{"formula": "CN3Ti4", "sg": "Pm-3m", "case": "at p = 2.5 GPa", "xc": "PBEsol", "V/N [Å³/atom]": 9.3}